Calculated properties

compound, system, functional, remark, "highest defect-mode frequency in the harmonic, fixed-host approximation [cm-1]", net Bader charge of that oxygen atom [e]
"oxygen interstitial defect in a-Ga-Zn-O, Ga/Zn = 1/2", "charge -2, as an oxide ion, with O bonded to Zn at 1.82 Å, Zn at 1.93 Å, Zn at 1.95 Å", DFT-r2SCAN, a learned potential made the glass, 623, -1.24